Simulation summary

| crystal | symmetry | theory | result |
|---|---|---|---|
| Gd2Ni2Sn | Cmmm | r2SCAN meta-GGA | Vzz at the Gd nucleus -4.34 ×10²¹ V/m²; electric field gradient asymmetry η at the gadolinium nucleus 0.57; modulus of the gadolinium nuclear quadrupole coupling e²Qq/h 133 MHz; highest Gd NQR frequency 70.2 MHz; Vzz at the Ni nucleus 6.55 ×10²¹ V/m²; electric field gradient asymmetry η at the nickel nucleus 0.42 |
| Pb(NH₃)₂F₂ | C2/m | r²SCAN+rVV10 | Vzz at the F nucleus -2.55 ×10²¹ V/m²; electric field gradient asymmetry η at the fluorine nucleus 0.62 |